crystal, method, remark, reaction energy with each species adsorbed separately [eV]
the reaction CH2C(O)CHCC(C)CC* → CHC(O)CHCC(C)CC* + H* on Ru(10-11), optB88-vdW//rev-vdW-DF2, not checked against measurements, -0.01
surface reaction SiF(ads) → F(ads) + Si(ads) on Mo(111), RPBE//rev-vdW-DF2, not checked against measurements, -0.52